1. Ni9Si2Sb [P4/mmm, tetragonal], point defect Sb(Ni)^× (site 4 of 4), supercell of 48 atoms: PBEsol mean density of states in a window of roughly ±0.4 eV centred on EF 0.634 states/eV per atom
2. ScHfAl4 [F-43m, cubic], point defect Sc(Al)^×, 48-atom supercell, referenced to the pure elements: r2SCAN+SOC (remark: doubtful: it includes the strain energy of another functional's geometry) ΔEf 1.62 eV
3. ordered In0.5Al0.5P0.25As0.75 [P-4m2, tetragonal], point defect S(P), substituted fraction x = 1/4: PBEsol computed largest Eg near the Fermi energy 0.674 eV, computed highest occupied to lowest unoccupied eigenvalue gap 0.000 eV
4. Nb5W4Mo [P4/mmm], (101) surface, 6.3 Å film: r2SCAN mean density of states in a window of roughly ±0.2 eV centred on EF 0.935 states/eV per atom